Simulation summary

WSSe (Se-W-S upward) sliding atop WSSe (S-W-Se upward) from AbA BcB to AbA CaC stacking, ε_xx = ε_yy = +2%, atomic planes listed from the bottom, A/B/C for anions and a/b/c for cations
functional: optB86b-vdW
remark: the same calculation in r2SCAN+rVV10 missed its lab check; sensitive to the choice of valence shells
width of a shear stacking boundary according to the Frenkel-Kontorova model: 4.07 nm

bilayer of GaSe-type GaInSe2 (Se-Ga-In-Se from the bottom) on GaSe-type GaInSe2 (Se-In-Ga-Se from the bottom) sliding from AbbA BccB to AbbA CaaC stacking, stacking listed bottom to top, anions in uppercase
functional: LDA
remark: the same calculation in r2SCAN+rVV10 missed its lab check
width of a shear stacking boundary according to the Frenkel-Kontorova model: 3.48 nm

antiparallel bilayer of Bi2Se3 sliding from AbCaB CbAcB to AbCaB AcBaC stacking, stacking listed bottom to top, anions in uppercase
functional: optB86b-vdW
remark: the same calculation in r2SCAN+rVV10 missed its lab check; sensitive to the choice of valence shells
width of a shear stacking boundary according to the Frenkel-Kontorova model: 3.30 nm

bilayer of H-MoSeTe (Te-Mo-Se from the bottom) on H-MoSeTe (Se-Mo-Te from the bottom) sliding from AbA BcB to AbA CaC stacking, stacking listed bottom to top, anions in uppercase
functional: rev-vdW-DF2
remark: the same calculation in r2SCAN+rVV10 missed its lab check; sensitive to the choice of valence shells
width of a shear stacking boundary according to the Frenkel-Kontorova model: 3.72 nm